DFT results

[HSE06, on the structure from r2SCAN+rVV10, of the electrons alone, at long wavelengths] BiNbO₂(SeO₃)₂ in #39: optical birefringence from the HSE06 hybrid functional = 0.223, refractive index n (HSE06) = 2.100
[HSE06, on the structure from r2SCAN, of the electrons alone, at long wavelengths] GdAu₃O₆ in #2: optical birefringence from the HSE06 hybrid functional = 0.295, refractive index n (HSE06) = 2.402
[HSE06, on the structure from r2SCAN+rVV10, of the electrons alone, at long wavelengths] V₂MoO₈ in #35: optical birefringence from the HSE06 hybrid functional = 0.570, refractive index n (HSE06) = 2.284
[HSE06, on the structure from r2SCAN, of the electrons alone, at long wavelengths] CdZnSi₂As₄ in #82: optical birefringence from the HSE06 hybrid functional = 0.011, refractive index n (HSE06) = 3.241
[HSE06, on the structure from r2SCAN, of the electrons alone, at long wavelengths] silver tantalate in #167: optical birefringence from the HSE06 hybrid functional = 0.007, refractive index n (HSE06) = 2.306
[HSE06, on the structure from r2SCAN+rVV10, of the electrons alone, at long wavelengths] NaGa(CN₂)₂ in #62: optical birefringence from the HSE06 hybrid functional = 0.434, refractive index n (HSE06) = 1.734
[HSE06, on the structure from r2SCAN, of the electrons alone, at long wavelengths] La₃Ge₆N₁₁ in #100: optical birefringence from the HSE06 hybrid functional = 0.045, refractive index n (HSE06) = 2.285
[HSE06, on the structure from r2SCAN, of the electrons alone, at long wavelengths] SrTi(BO₃)₂ in #148: optical birefringence from the HSE06 hybrid functional = 0.196, refractive index n (HSE06) = 1.864
[HSE06, on the structure from r2SCAN+rVV10, of the electrons alone, at long wavelengths] zirconium monosilicide in #216: optical birefringence from the HSE06 hybrid functional = 0.000, refractive index n (HSE06) = 4.343
[HSE06, on the structure from r2SCAN+rVV10, of the electrons alone, at long wavelengths] HfNbONS2 in P21: optical birefringence from the HSE06 hybrid functional = 0.199, refractive index n (HSE06) = 2.955
[HSE06, on the structure from r2SCAN+rVV10, of the electrons alone, at long wavelengths] SnGeTe2 in Pmc21: optical birefringence from the HSE06 hybrid functional = 0.460, refractive index n (HSE06) = 4.223
[HSE06, on the structure from r2SCAN, of the electrons alone, at long wavelengths] Ti₆Sn₇O₂₆ in #14: optical birefringence from the HSE06 hybrid functional = 0.119, refractive index n (HSE06) = 2.158